DFT results

compound & system & functional & remark & segregation energy from a substitutional site in bulk Mo (negative if bound) [eV] \\
\hline
W at a Σ3(110) twist GB in bcc Mo & substituting on the most open Mo site, one solute atom per 0.84 nm² & r²SCAN & this method missed its lab check & 0.02 \\